{"formula": "ReTe2 (rhenium ditelluride)", "sg": "P-1", "xc": "r2SCAN+rVV10", "heat of formation [eV atom⁻¹]": -0.1}